Simulation summary

When BaCuLaS4 (I4mm) is calculated with r²SCAN, the calculated E_g is 0.00 eV.